Simulation summary

Task: estimate the r2SCAN result for HfAu₃ [Pmmn, no. 59].
Answer: average volume per atom 18.0 Å^3/atom

Q: What does r²SCAN+rVV10 give for Cd₆PdO₈ [Fm-3m, no. 225]?
A: The calculated density is 7.56 g cm⁻³, the ΔE vs. competing phases is 9 meV/atom and the cohesive energy per atom is 3.52 eV per atom.

Q: What does HSE06 give for Mg3MnTe4 [P-4m2]?
A: The computed minimum direct energy gap is 3.34 eV.

Task: estimate the r2SCAN result for the (211) Ag₂CuSbTe₄ surface [I-42m, no. 121].
Answer: surface energy γ 0.24 J/m^2

Q: What does r2SCAN give for SrGaGe [P63/mmc]?
A: The equilibrium crystal shape (ECS) elongation is 1, the flatness of the Wulff construction is 1, the area-weighted mean surface energy from the Wulff construction is 0.59 J/m^2, the 5 nm particle formation energy is -0.512 eV per atom, the degree of sphericity of the equilibrium crystal habit is 0.89 and the contribution of {0001} to the surface area of the equilibrium crystal shape (ECS) is 0.7 %.

When NaBiO3 (R-3) is measured, the density is 6.5 g/cm³ (given as relative density).
Task: estimate the r2SCAN result for ilmenite NaBiO₃.
Answer: calculated density 6.49 g cm⁻³, ΔE vs. competing phases -20 meV/atom and cohesive energy per atom 3.65 eV per atom

Task: estimate the r²SCAN+rVV10 result for Sm₃TaO₄Br₆ [P6₃/m, no. 176].
Answer: calculated density 6.51 g cm⁻³ and ΔE vs. competing phases 24 meV/atom

Task: estimate the r2SCAN result for the (110) surface of Mg4CuIn3 [P4/mmm].
Answer: E_vac − EF 3.98 eV